First-principles data

When neutral antisite Pt on the Al sublattice (next to 5 Al, 4 Ni and 4 Pt) in Co₂PtNi₂Al₅ (P4mm, No. 99) (40-atom cell, from the pure elements) is calculated with MACE-MPA-0 (machine-learned potential), the formation energy is 0.62 eV.